Q: What does WC give for the (001) surface of SrAgTaS4 (space group P21/m) (7.7 Å film)?
A: The electron affinity is 3.51 eV.